Calculated properties

compound & symmetry & method & result \\
\hline
Mg$_{2}$Pd$_{6}$Te & P-62m, #189 & r²SCAN & mean interband ε2 from 800 to 2500 nm 41 \\
ordered Ta$_{0.5}$Nb$_{0.5}$As$_{2}$ & Cm, #8 & r²SCAN & states at Fermi level with spin-orbit coupling 0.07 per eV per atom \\